When H₂ adsorbed on the Mo(110) surface precovered with 2.7 × 10^14 CH₂CHCH₂/cm² (1.12 nm² of surface per periodic cell) is calculated with rev-vdW-DF2 (remark: this method missed its lab check on clean surfaces; it may split as it lands), the change in adsorption energy from the clean surface (positive if weaker) is 0.00 eV.
We ran r2SCAN+rVV10//rev-vdW-DF2 on Al(CH₃)₃_ad on the NiAl(110) facet terminated by both Al and Ni and already bearing Cl adatoms at an areal density of 7.5 nm⁻² (0.94 nm² of surface per periodic cell) (remark: the same calculation in rev-vdW-DF2 missed its lab check on clean surfaces; it binds differently on the clean surface) and found that its change in adsorption energy from the clean surface (positive if weaker) is 0.45 eV.
When NH₂NH adsorbed on the (0001) face of ruthenium already covered with 1.3 cyclopentadienyl ligands per square nanometer (1.59 nm² of surface per periodic cell) is calculated with RPBE//rev-vdW-DF2 (remark: the same calculation in rev-vdW-DF2 missed its lab check on clean surfaces; the clean surface's cell may differ in width), the change in adsorption energy from the clean surface (positive if weaker) is 0.26 eV.
We ran r2SCAN+rVV10//rev-vdW-DF2 on HI adsorbed on I-precovered Rh(111) with 6.0 I atoms per nm² (1.01 nm² of surface per periodic cell) (remark: the same calculation in rev-vdW-DF2 missed its lab check on clean surfaces; an adsorbed state may be short-lived; the slab's lower magnetic state isn't used) and found that its change in adsorption energy from the clean surface (positive if weaker) is 0.17 eV.
When IrH(PF3)4 adsorbed on Ir(111) precovered with 5.0 P per nm² (1.61 nm² cell) is calculated with r2SCAN+rVV10//rev-vdW-DF2 (remark: the same calculation in rev-vdW-DF2 missed its lab check on clean surfaces; an adsorbed state may be short-lived), the change in adsorption energy from the clean surface (positive if weaker) is 0.18 eV.
We ran RPBE//rev-vdW-DF2 on SiHCl3 adsorbed on Si-terminated tetragonal MoSi2(112) precovered with 12.1 O per nm² (1.24 nm² cell) (remark: the same calculation in rev-vdW-DF2 missed its lab check on clean surfaces; the surface itself rearranges; the layer has a lower arrangement that the search missed; may include a further rebuilding of the surface; it binds differently on the clean surface) and found that its change in adsorption energy from the clean surface (positive if weaker) is 0.04 eV.
When HI* on Al-terminated θ-CuAl₂(001) with 10.9 F* per nm² already present (1.46 nm² of surface per periodic cell) is calculated with r2SCAN+rVV10//rev-vdW-DF2 (remark: the same calculation in rev-vdW-DF2 missed its lab check on clean surfaces; the surface itself rearranges; the layer rearranges into a lower form than its reference; an adsorbed state may be short-lived; the search may have missed a lower arrangement of the layer; may include a further rebuilding of the surface), the change in adsorption energy from the clean surface (positive if weaker) is 0.28 eV.